MoP2 in Cmc21, (100) surface, 7.8 Å film | DFT-PBEsol | E_vac − EF 4.38 eV
Ca2Mg3La in P4/mmm, No. 123, neutral Mg antisite on the La site, 72-atom supercell | DFT (r2SCAN) | density of states N(E) averaged over approximately EF ± 0.4 eV 0.862 states/eV per atom
SrEuAg2Cu2Ge4 in C222 | DFT-PBEsol | bulk modulus K 82 GPa
La5InSc2O12 in P1 | hybrid DFT (HSE06) | In3ScO6–La3ScO6 mixing energy (R-3 endmembers as reference) 23.84 meV/atom
Ba2SiS5 in Cm, No. 8 | MVS | hole eff. mass (directional harmonic avg.) 1.016 m0
InSnI3 in C2/m, No. 12 | PET-OMAD-S+D3(BJ) (machine-learned potential) (remark: doubtful: it relaxed to a cell whose proportions differ from the given one's by over 8%; without LO-TO splitting) | maximum zone-center phonon frequency (no LO-TO splitting) 131 cm-1
Y2AuCuSi2 (11-20) in P-6m2, No. 187, 4.2 Å thick film | DFT-PBEsol | surface energy σ 1.54 J/m^2
Pt2Ni3Al5 (101) in P4/mmm, No. 123, 5.8 Å thick film | DFT-PBEsol | surface energy σ 2.17 J/m^2
Fe11Si5 in Pm-3m, No. 221, Ni at the Fe position (next to 3 Fe and 5 Si), 1 in every 22 substituted | DFT (r2SCAN) | density of states N(E) averaged over approximately EF ± 0.4 eV 0.619 states/eV per atom | spin polarization around the Fermi energy 3.72 % | net spin magnetisation per cell 29.58 Bohr magnetons | largest local spin magnetic moment μ_spin 2.819 Bohr magnetons
VRh3 in Pm-3m, (311) surface, 6.8 Å film | DFT-PBEsol | density of states N(E) averaged over approximately EF ± 0.2 eV 1.145 states/eV per atom
BaIn4Ge2 (001) in P4_2/mnm, No. 136, 6.7 Å thick film | DFT-PBEsol | E_vac − EF 3.89 eV
RhPt2Ga2 in P-3m1, No. 164 | PET-OMat-S (machine-learned potential) | cell volume per atom 15.9 Å³ per atom